a free-standing (100) film of 6 cation layers cut from monoclinic (P21/c) Hf0.5Zr0.5O2 (Hf and Zr in alternate planes, bare) was studied in r²SCAN+rVV10 (remark: not checked against measurements), where its vertical distance from cation layer 1 to cation layer 2, counted from the surface and averaged over the upper and lower faces equals 2.203 angstrom, its vertical distance from cation layer 2 to cation layer 3, counted from the surface and averaged over the upper and lower faces equals 2.797 angstrom and its vertical distance from cation layer 3 to cation layer 4, counted from the surface and averaged over the upper and lower faces equals 2.245 angstrom. the coincidence interface of Si-terminated CoSi2(111) with Si-terminated 3C-SiC(111) (9:13 coincidence cell, rotation angle 13.9°, SiC strained by 1.5% and 1.5%) was studied in PBEsol (remark: the same calculation in r2SCAN missed its lab check; an idealized interface; its electronic or magnetic state is unsure), where its work of adhesion equals 3.29 J m⁻². Within ωB97M-V/C-PCM//B3LYP-D4, the aqueous cleavage of the Zn-O bond of Zn(OH)(H2O)2-OZn(OH)(H2O)2 (a cluster model of an oxide of In, Ga, Zn or Sn, such as IGZO or ITO) by acetic acid (3 further explicit waters, etchant at 1 mol/L, a path on which the metal first binds the new group) (remark: this method missed its lab check; includes the metal's uptake of water; the metal may hold too few waters; forms with a further bridge, which can be much lower, were left out) is found to have a ΔG of the reactant complex vs. separated reactants (25 °C) of -28.1 kJ/mol, a first transition-state free energy referenced to the reactants at infinite separation (zinc–oxygen bond formation, 25 °C) of -33.4 kJ/mol, an intermediate free energy referenced to the free reactants (bond not yet broken, entering group other than water bonded to the metal, 25 °C) of -52.1 kJ/mol, a ΔG of TS2 vs. separated reactants (Zn–O cleavage, 25 °C) of -20.7 kJ/mol and a G(product complex) − G(separated reactants) at 25 °C of -33.5 kJ/mol. The reaction Hf* + 4 F* + HCOOH(g) → Hf vacancy + HfF3(HCOO)(g) + HF(g) at a top Hf atom (originally bonded to 6 F) on (100) surface of HfF4 (periodic surface cell, 1.52 nm² in area) was studied in ωB97M-V//r²SCAN+rVV10 (remark: r2SCAN+rVV10 missed its lab check on which materials etch), where its overall reaction energy, normalized per atom removed equals 3.84 eV. MoCl5 adsorbed on a full inhibitor layer of pivalic acid (bound by tBuCOOH + OH* → C5H9O2* + H2O; 3.6 per nm²) on amorphous Al2O3 with 7.2 OH per nm² (1.11 nm² cell) was studied in rev-vdW-DF2//r²SCAN+rVV10 (remark: not checked against measurements; one patch of a glass that a learned potential made; the slab has a lower form), where its E_ads of the molecule (negative = bound) equals -0.36 eV. One HF molecule in phosphosilicate glass with one P to eight Si (modelled as Si32P4O74) (at one cell's bottleneck, in a ring of 8 Si, 1 P and 9 O atoms, centred 2.24 Å from the nearest atom of the undisturbed glass, closest contact H to O 1.51 Å) was studied in r²SCAN+rVV10 (remark: not checked against measurements; the glass is a bond-switching model), where its energy barrier for permeation from the gas phase to the highest saddle point on the most favourable path through the glass equals 0.00 eV, its migration barrier from the lowest-energy site to the highest saddle point on the most favorable path through the glass equals 0.80 eV and its ΔZPE (permeation barrier) equals 0.08 eV. The reaction GeH4(g) → GeH3* + H* (dissociative adsorption) at the two atoms of one dimer (bare Si and bare Si) on clean Si(001)-(2×1) with one Ge atom in the nearest equivalent top-layer site not bonded to the reaction site (slab model with a 2.36 nm² lateral cell) was studied in HSE06-D3(BJ)//r²SCAN+rVV10 (remark: not checked against measurements), where its binding energy before reaction (negative if bound) equals -0.65 eV and its energy of the product relative to the separated reactants equals -2.44 eV. Within r²SCAN+rVV10, the etch step F2(g) → F (on a further Si and a further Si) + F (on the site's own Si), with the surface's Si-Si parted (the first reaction of F2 near the Si-Ge back bond of (*Ge)2SiF2; once the site has reacted with 1 F2; Ge in place of three of the site's Si neighbours) on Si(100)-(2×1):F with one F on each dimer atom (periodic surface cell, 1.18 nm² in area) (remark: this method missed its lab check on barriers; another bond may react more easily; the saddle may be that of another motion) is found to have an energy barrier from the adsorbed state of 0.05 eV, a transition state energy with respect to the separated reactants of -0.13 eV, a reverse barrier of 6.07 eV and a max_(i<j) (Ej − Ei) along the reaction path of 0.05 eV. The (3 2 -1) surface of MoSi2 (C11b structure, unreconstructed, vicinal to (110), second lowest-energy edge termination in PBEsol at midway chemical potentials, whose least coordinated atom is Si with 5 neighbours, with 1 more Si atom per period than the crystal and its terraces would have) was studied in PBEsol (remark: not checked against measurements), where its surface energy γ (chemical potentials midway between the pure elements' limits) equals 2.66 J m⁻². the elementary step CH3C(CH)CH3* + * → CH3C(C)CH3* + H* on TaSi2(10-12) with Si termination was studied in harmonic transition-state theory on optB88-vdW//rev-vdW-DF2 (remark: the same calculation in rev-vdW-DF2 missed its lab check on barriers), where its base-10 logarithm of the forward reaction rate constant in s⁻¹ at 200 °C equals 3.8, its base-10 logarithm of the forward reaction rate constant in s⁻¹ at 300 °C equals 5.4, its base-10 logarithm of the forward reaction rate constant in s⁻¹ at 400 °C equals 6.5 and its base-10 logarithm of the per-site reverse rate constant in s⁻¹ at 300 °C and unit coverages equals 4.8. Within LC-ωPBE-D3(BJ)/SMD//B3LYP-D4, the aqueous cleavage of the Ge-H bond of GeH(GeH3)2-H (a cluster model of germanium) by water (helped by H3PO4) (microsolvated by 3 additional H2O, c(etchant) = 1 mol/L, direct path without an adduct) (remark: this method missed its lab check; ωB97M-V's barriers for Ge and SiGe are far above those from measured etch rates) is found to have an activation free energy at 25 °C (largest rise from the reactants or any earlier minimum) of 157.9 kJ/mol and a log10 of the pseudo-first-order Eyring rate constant per bond in s⁻¹ at 25 °C and 1 mol/L etchant of -14.9. Rh on free-standing graphene with a quadruple vacancy formed by removing one C and its three nearest neighbours was studied in r²SCAN+rVV10 (remark: not checked against measurements; the atom falls into the opening, which then holds it; a hop in from further out wasn't calculated; leaving the opening costs more), where its trans-sheet penetration energy barrier measured from the as-landed position equals 0.00 eV. BMe3 adsorbed on bare Cu(111) (intact molecule, surface coverage 1.14 nm^-2) was studied in r²SCAN+rVV10 (remark: this method missed its lab check), where its adsorbate binding energy Eb (more negative = stronger binding) equals -0.49 eV. Within HSE06, a Si dangling bond (backed by three Si) near the interface of La-doped HfO2/SiO2 on Si(001) (0.7 Å into the Si from interface 4, the lower (001) face of Si against SiO2) (remark: one site in one model) is found to have a net spin moment of the cell at charge 0 of 1 μB, a length of the shortest bond formed by the Si atom, with Si, in the 0 charge state of 2.329 angstrom, an IAO charge of the Si atom, charge state 0 of -0.05 e and a largest Hirshfeld atomic magnetic moment, on Si, in charge state 0 of 0.53 μB. Within B2GP-PLYP-D3(BJ)//ωB97X-D3(BJ), the gas-phase dissociative ionization e⁻ + Ni(MeCp)H → Ni(MeCp) + H⁺ + 2 e⁻ (remark: not checked against measurements) is found to have a thermodynamic energy threshold E_thr at 0 K of 15.83 eV. A Mg atom occupying a Hf lattice site in monoclinic HfO2 (space group No. 14) (net spin moment: 0 μB for charge 0, 1 μB for charge -1) was studied in DD-r²SCAN + one-dimensional multiphonon theory with HSE06 coupling (remark: one charge is never the lowest (negative U); the carrier changes its orbital on the way; one vibration describes it poorly; the host also self-traps holes; other routes probably dominate; such values missed their lab check badly, and real capture can be far faster), where its σp (direct multiphonon, 300 K, q = -1) equals 1.6e-21 cm². Within PBE0-D3(BJ)//ωB97X-D3(BJ), the dissociation of gaseous ZrCl3(O2CH) into ZrCl3 and O2CH (remark: not checked against measurements) is found to have a 0 K bond dissociation energy of 5.07 eV. Within r²SCAN-D4/SMD//B3LYP-D4, the aqueous reaction HCl + Zn(OH)(OGa(OH)2(H2O))(H2O)2 → Ga(OH)3(H2O) + ZnCl(OH)(H2O)2 (undissociated molecules at 1 mol/L in pure water, no explicit solvent) (remark: checked against only a few measurements) is found to have a Gibbs free energy change for the reaction at 25 °C of -33.8 kJ/mol. oxygen interstitial (O_i) in amorphous InGaZnO4 (site with a peroxide configuration at q = 0, one O bonded to two Ga (1.95, 2.16 Å), the other to Zn (1.99 Å) and Ga (2.03 Å)) was studied in HISS (remark: a learned potential made the glass; not checked against measurements, and a related check on crystals missed; a single hole may be bound too weakly; one site in one model; includes a lasting rearrangement of the glass), where its correlation energy U including structural relaxation equals -1.46 eV. Within PBEsol, N hopping between interstitial positions in 4H-SiC (space group No. 186) (path: the lowest for long-range travel within one plane, charge 0) (remark: a rival form or path lies close; not checked against measurements) is found to have a migration volume ΔVm = ∂Em/∂P of -1.0 Å^3. the gas-phase reaction Al(N(CH3)2)(CH3)2 → Al(N(CH3)2)(CH3) + CH3 was studied in PBE0-D3(BJ) (remark: not checked against measurements), where its ΔH_298K of reaction equals 335.3 kJ/mol and its reaction entropy at 298 K and 1 bar equals 155 J/(mol K). the electron-induced fragmentation of gas-phase AlH into H⁺, a neutral aluminum atom and 2 outgoing electrons was studied in r²SCAN-D4//ωB97X-D3(BJ) (remark: not checked against measurements), where its thermodynamic energy threshold E_thr at 0 K equals 16.51 eV. Within r²SCAN+rVV10, a surface Ru atom (bonded to H and 9 Ru; 1.2 Å below the adsorbate-free surface's top heavy atom; one of 2 alike) beside reacted GaEt3 (split into C4H10Ga (on Ru) and C2H5 (on Ru)) on Ru(0001)-(2×2) with 0.25 ML of O in hcp sites (at a coverage of 0.99/nm²) (remark: other products may be lower) is found to have a r(Ru-H) of 2.02 angstrom, a smallest bond length d(Ru–Ru) of 2.57 angstrom and a largest bonded Ru–Ru distance of 2.71 angstrom. Within r2SCAN, P substituting for Si at the Σ5 (310)[001] symmetric tilt grain boundary in fluorite CoSi2 (one solute atom per 0.89 nm²) (remark: not checked against measurements) is found to have an impurity segregation energy at the most favourable site with respect to a substitutional lattice site in bulk CoSi2 (negative = exothermic) of -0.59 eV.